gaseous Rh(SiH3)(CO)2⁻, doublet, anion of: dicarbonyl(silyl)rhodium
functional: ωB97X-D3(BJ)
Hirshfeld charge on the Rh atom: -0.13 e
Hirshfeld charge on the silyl ligand: -0.36 e
Hirshfeld charge on each carbonyl ligand: -0.26 e
Hirshfeld spin population on the Rh atom: 0.40
Hirshfeld spin population on the silyl ligand: 0.10
Hirshfeld spin population on each carbonyl ligand: 0.25

gaseous RhCl(CO)3, name: tricarbonylchlororhodium
functional: ωB97X-D3(BJ)
Hirshfeld charge on the Rh atom: 0.20 e
Hirshfeld charge on the Cl atom: -0.33 e
least positive Hirshfeld charge on one carbonyl ligand: -0.02 e
most positive Hirshfeld charge on one carbonyl ligand: 0.08 e

gaseous Rh(EtCp)(C2H4)2⁺, doublet, cation of: (ethylcyclopentadienyl)bis(ethylene)rhodium
functional: ωB97X-D3(BJ)
Hirshfeld charge on the Rh atom: 0.42 e
Hirshfeld charge on the ethylcyclopentadienyl ligand: 0.32 e
least positive Hirshfeld charge on one ethylene ligand: 0.12 e
most positive Hirshfeld charge on one ethylene ligand: 0.14 e
Hirshfeld spin population on the Rh atom: 0.51
Hirshfeld spin population on the ethylcyclopentadienyl ligand: 0.31

gaseous Rh(EtCp)2⁺, singlet, cation of: bis(ethylcyclopentadienyl)rhodium
functional: ωB97X-D3(BJ)
Hirshfeld charge on the Rh atom: 0.45 e
Hirshfeld charge on each ethylcyclopentadienyl ligand: 0.28 e

gaseous RhCp(CO)(SMe2), name: carbonyl(cyclopentadienyl)(dimethyl sulfide)rhodium
functional: ωB97X-D3(BJ)
Hirshfeld charge on the Rh atom: 0.14 e
Hirshfeld charge on the cyclopentadienyl ligand: -0.16 e
Hirshfeld charge on the carbonyl ligand: -0.16 e
Hirshfeld charge on the dimethyl sulfide ligand: 0.19 e

gaseous RhOF2⁺, singlet, cation of: difluorooxorhodium
functional: ωB97X-D3(BJ)
remark: a ground state's spin is unsure
Hirshfeld charge on the Rh atom: 1.14 e
Hirshfeld charge on the O atom: 0.07 e
Hirshfeld charge on each F atom: -0.10 e

gaseous Rh(dmae)2⁺, singlet, cation of: bis(2-dimethylaminoethoxo)rhodium
functional: ωB97X-D3(BJ)
Hirshfeld charge on the Rh atom: 0.52 e
Hirshfeld charge on each 2-dimethylaminoethoxo ligand: 0.24 e

gaseous RhCp(SMe2)⁺, doublet, cation of: (cyclopentadienyl)(dimethyl sulfide)rhodium
functional: ωB97X-D3(BJ)
Hirshfeld charge on the Rh atom: 0.38 e
Hirshfeld charge on the cyclopentadienyl ligand: 0.25 e
Hirshfeld charge on the dimethyl sulfide ligand: 0.36 e
Hirshfeld spin population on the Rh atom: 0.70
Hirshfeld spin population on the cyclopentadienyl ligand: 0.26
Hirshfeld spin population on the dimethyl sulfide ligand: 0.04

gaseous Rh(EtCp)2, name: bis(ethylcyclopentadienyl)rhodium
functional: ωB97X-D3(BJ)
Hirshfeld charge on the Rh atom: 0.31 e
Hirshfeld charge on each ethylcyclopentadienyl ligand: -0.15 e
Hirshfeld spin population on the Rh atom: 0.63
Hirshfeld spin population on each ethylcyclopentadienyl ligand: 0.18

gaseous Rh(NMe2)⁺, quartet, cation of: (dimethylamido)rhodium
functional: ωB97X-D3(BJ)
remark: a ground state's spin is unsure
Hirshfeld charge on the Rh atom: 0.68 e
Hirshfeld charge on the dimethylamido ligand: 0.32 e
Hirshfeld spin population on the Rh atom: 2.06
Hirshfeld spin population on the dimethylamido ligand: 0.94

gaseous RhI4⁺, triplet, rearranged, cation of: rhodium tetraiodide
functional: ωB97X-D3(BJ)
remark: a ground state's spin is unsure
Hirshfeld charge on the Rh atom: 0.18 e
least positive Hirshfeld charge on one I atom: 0.13 e
most positive Hirshfeld charge on one I atom: 0.28 e
Hirshfeld spin population on the Rh atom: 1.14
lowest Hirshfeld spin population on one I atom: 0.04
highest Hirshfeld spin population on one I atom: 0.38

gaseous RhCp(PF3)⁻, doublet, anion of: (cyclopentadienyl)(trifluorophosphine)rhodium
functional: ωB97X-D3(BJ)
Hirshfeld charge on the Rh atom: 0.00 e
Hirshfeld charge on the cyclopentadienyl ligand: -0.56 e
Hirshfeld charge on the trifluorophosphine ligand: -0.44 e
Hirshfeld spin population on the Rh atom: 0.77
Hirshfeld spin population on the cyclopentadienyl ligand: 0.14
Hirshfeld spin population on the trifluorophosphine ligand: 0.09

gaseous RhMe2⁺, triplet, cation of: dimethylrhodium
functional: ωB97X-D3(BJ)
remark: a ground state's spin is unsure
Hirshfeld charge on the Rh atom: 0.79 e
Hirshfeld charge on each methyl ligand: 0.11 e
Hirshfeld spin population on the Rh atom: 1.78
Hirshfeld spin population on each methyl ligand: 0.11

gaseous RhCp(CO)2⁻, doublet, anion of: dicarbonyl(cyclopentadienyl)rhodium
functional: ωB97X-D3(BJ)
Hirshfeld charge on the Rh atom: 0.16 e
Hirshfeld charge on the cyclopentadienyl ligand: -0.58 e
Hirshfeld charge on each carbonyl ligand: -0.29 e
Hirshfeld spin population on the Rh atom: 0.46
Hirshfeld spin population on the cyclopentadienyl ligand: 0.21
Hirshfeld spin population on each carbonyl ligand: 0.15

gaseous Rh(PH3), name: (phosphine)rhodium
functional: ωB97X-D3(BJ)
Hirshfeld charge on the Rh atom: -0.02 e
Hirshfeld charge on the phosphine ligand: 0.02 e
Hirshfeld spin population on the Rh atom: 1.01
Hirshfeld spin population on the phosphine ligand: -0.01

gaseous RhCp(CNMe)⁺, doublet, cation of: (cyclopentadienyl)(methyl isocyanide)rhodium
functional: ωB97X-D3(BJ)
Hirshfeld charge on the Rh atom: 0.45 e
Hirshfeld charge on the cyclopentadienyl ligand: 0.28 e
Hirshfeld charge on the methyl isocyanide ligand: 0.27 e
Hirshfeld spin population on the Rh atom: 0.68
Hirshfeld spin population on the cyclopentadienyl ligand: 0.27
Hirshfeld spin population on the methyl isocyanide ligand: 0.05

gaseous Rh(O)H⁻, doublet, anion of: hydridooxorhodium
functional: ωB97X-D3(BJ)
remark: a ground state's spin is unsure
Hirshfeld charge on the Rh atom: -0.27 e
Hirshfeld charge on the O atom: -0.52 e
Hirshfeld charge on the H atom: -0.21 e
Hirshfeld spin population on the Rh atom: 0.68
Hirshfeld spin population on the O atom: 0.32
Hirshfeld spin population on the H atom: 0.00

gaseous RhO(OH)⁻, quartet, anion of: hydroxooxorhodium
functional: ωB97X-D3(BJ)
Hirshfeld charge on the Rh atom: 0.06 e
Hirshfeld charge on the lone O on the central Rh: -0.58 e
Hirshfeld charge on the hydroxo ligand: -0.49 e
Hirshfeld spin population on the Rh atom: 2.15
Hirshfeld spin population on the lone O on the central Rh: 0.73
Hirshfeld spin population on the hydroxo ligand: 0.12

gaseous RhBr3, name: rhodium tribromide
functional: ωB97X-D3(BJ)
remark: a ground state's spin is unsure
Hirshfeld charge on the Rh atom: 0.37 e
Hirshfeld charge on each Br atom: -0.12 e

gaseous Rh(CO)(CNMe), name: carbonyl(methyl isocyanide)rhodium
functional: ωB97X-D3(BJ)
Hirshfeld charge on the Rh atom: 0.00 e
Hirshfeld charge on the carbonyl ligand: -0.11 e
Hirshfeld charge on the methyl isocyanide ligand: 0.12 e
Hirshfeld spin population on the Rh atom: 1.02
Hirshfeld spin population on the carbonyl ligand: -0.02
Hirshfeld spin population on the methyl isocyanide ligand: 0.00

gaseous Rh(NH2)(chd)⁺, doublet, cation of: amido(1,3-cyclohexadiene)rhodium
functional: ωB97X-D3(BJ)
Hirshfeld charge on the Rh atom: 0.51 e
Hirshfeld charge on the amido ligand: 0.04 e
Hirshfeld charge on the 1,3-cyclohexadiene ligand: 0.45 e
Hirshfeld spin population on the Rh atom: 0.48
Hirshfeld spin population on the amido ligand: 0.47
Hirshfeld spin population on the 1,3-cyclohexadiene ligand: 0.06

gaseous RhCp(NH3)⁻, doublet, rearranged, anion of: ammine(cyclopentadienyl)rhodium
functional: ωB97X-D3(BJ)
remark: the ion is at best metastable
Hirshfeld charge on the Rh atom: -0.23 e
Hirshfeld spin population on the Rh atom: 0.97

gaseous RhHCl2, name: dichlorohydridorhodium
functional: ωB97X-D3(BJ)
remark: a ground state's spin is unsure
Hirshfeld charge on the Rh atom: 0.44 e
Hirshfeld charge on the H atom: 0.01 e
Hirshfeld charge on each Cl atom: -0.23 e
Hirshfeld spin population on the Rh atom: 1.56
Hirshfeld spin population on the H atom: -0.02
Hirshfeld spin population on each Cl atom: 0.22

gaseous RhCl2(NH2), name: amidodichlororhodium
functional: ωB97X-D3(BJ)
remark: a ground state's spin is unsure
Hirshfeld charge on the Rh atom: 0.36 e
Hirshfeld charge on each Cl atom: -0.22 e
Hirshfeld charge on the amido ligand: 0.08 e